Cs2TaOBr5 (space group I4mm), at 3 GPa; DFT-HSE06; calculated band gap: 2.84 eV